At the r2SCAN meta-GGA level, P on O's site in monoclinic HfO2 (space group P21/c) (threefold O site, charge +1, P relaxed off the site, like an interstitial beside a vacancy) shows a displacement of P from the lattice site of 1.30 Å.